First-principles data

| compound | case | functional | remark | vertical level above valence band of Si0.5Ge0.5 (charge +2 to +1) [eV] | relaxation energy after the vertical transition (charge +2 to +1) [eV] | mass-weighted displacement ΔQ between the charge states (+2/+1) [amu^½ Å] |
|---|---|---|---|---|---|---|
| a Si vacancy near the interface of pseudomorphic Si0.5Ge0.5 on Si(001) | 2.0 Å into the Si from interface 1, at a site bonded to 4 Si | HSE06 | one site in one model; one charge is only metastable; a nearby site is lower; a lower state of another sort isn't counted; this method missed its lab check | -0.29 | 0.12 | 5.0 |